DFT results

- Al1 Pt1 (P2$_1$3, cubic), nitrogen-vacancy pair ($\mathrm{N_{i}}$–$\mathrm{v_{Al}}$): r²SCAN (remark: not checked against measurements; a lower pair with a displaced host atom isn't counted; only metastable, as the same atoms are lower as a pair) defect formation energy relative to the lowest-energy N site at the Pt-rich limit where a native defect becomes spontaneous 0.53 eV, defect formation energy relative to the lowest-energy N site at the Al-rich limit where a native defect becomes spontaneous 3.60 eV, formation energy relative to the most stable N site, at the midpoint of the chemical potential range 1.62 eV
- Al2Ti (Cmmm), interstitial N next to a vacancy of Al, vacancy on the 2d Al site, in a hole beside the vacant site, with the a axis shorter than b: r²SCAN (remark: not checked against measurements) defect formation energy relative to the lowest-energy N site at the Al-rich limit where a native defect becomes spontaneous 1.88 eV, defect formation energy relative to the lowest-energy N site at the Ti-rich limit where a native defect becomes spontaneous 1.11 eV, formation energy relative to the most stable N site, at the midpoint of the chemical potential range 1.49 eV
- lanthanum disilicide (I4$_1$/amd, tetragonal), nitrogen interstitial ($\mathrm{N_{i}}$): r²SCAN (remark: not checked against measurements) defect formation energy relative to the lowest-energy N site at the La-rich limit where a native defect becomes spontaneous 0.54 eV